compound & space group & theory & weak magnetic polarization (μ0M) [mT] \\
\hline
rhombohedral MnTcO$_3$ & R3c & DFT (r2SCAN) & 1.9 \\
tetragonal Mn$_4$Al$_2$B$_4$O$_{12}$Te & I$\bar{4}$2m & r2SCAN+U & 6.5 \\